Formula & Symmetry & Theory & Result \\
\hline
Al$_{2}$Mg$_{2}$Te$_{5}$ & P$\bar{3}$m1 & r²SCAN+rVV10 & average volume per atom 29.9 Å^3/atom \\
cubic Sr$_{2}$Si & Fm$\bar{3}$m & r2SCAN & computed band-gap energy 0.54 eV \\
Nd5Pb2Sn2 & Cmce & r²SCAN, with independent particles & extinction coefficient k of the film at 193 nm 2.19; thin-film refractive index (n) at λ = 193 nm 0.89; film thickness required to reach an optical density of 3 at 193 nm 52 nm \\
microcline (AlKSi$_{3}$O$_{8}$) & - & HSE06 & computed min. direct gap 6.91 eV \\
Zr$_{3}$N$_{2}$ & R$\bar{3}$c & r2SCAN & magnetization M 0.00 μ_B/atom \\
cubic Sn$_{2}$K$_{2}$O$_{3}$ & - & r²SCAN+rVV10 & magnetization M 0.00 μ_B/atom \\
La$_{4}$GeP$_{2}$ & I$\bar{4}$2d & r²SCAN+rVV10 & formation energy per atom -1.35 eV per atom \\
AlAgGeSe$_{4}$ & I$\bar{4}$ & G0W0 from r²SCAN, with spin-orbit coupling where it matters, at 300 K & conduction-band density of states mass from G₀W₀ 0.24 mₑ \\
HfAs & P2$_{1}$3 & r2SCAN & shear modulus μ 80 GPa; tensile modulus 202 GPa \\
Zr$_{4}$Se & P2/c & r2SCAN & magnetization M 0.00 μ_B/atom \\
Cu$_{2}$Ni$_{5}$V & I4/mmm & r2SCAN & average volume per atom 10.9 Å^3/atom \\
Au$_{2}$Ni$_{4}$Si$_{7}$ & C2/m & r²SCAN with spin-orbit coupling & band gap calculated with r2SCAN including spin-orbit coupling 0.00 eV \\